When Y2Pd (space group Pnma) is calculated with r²SCAN, the ε$_2$ at 0.5 eV excluding the intraband (Drude) term is 63, the ε$_2$ at 0.75 eV excluding the intraband (Drude) term is 34, the ε$_2$ at 1 eV excluding the intraband (Drude) term is 19, the ε$_2$ at 1.25 eV excluding the intraband (Drude) term is 18, the ε$_2$ at 1.5 eV excluding the intraband (Drude) term is 20 and the ε$_2$ at 2 eV excluding the intraband (Drude) term is 16.